Computed values

We ran r2SCAN+rVV10 on the (010) surface of orthorhombic InS (Pnnm) (21.3 Å film) (remark: doubtful: it includes the strain energy of another functional's geometry) and found that its surface formation energy is 1.02 J m⁻².

We ran DFT-PBEsol on CdHg4ZnSe6(010) surface (Cm) (6.4 Å film) and found that its surface formation energy is 0.24 J m⁻².